Task: estimate the rev-vdW-DF2 result for H2 adsorbed on Mo(110) with an O precoverage of 8.0 nm⁻² (1.12 nm² surface supercell).
Answer: Bader charge on the adsorbate (net) 0.00 e, ΔΦ (after minus before adsorption) -0.02 eV and ω_max of the adsorbate (harmonic) 4270 cm⁻¹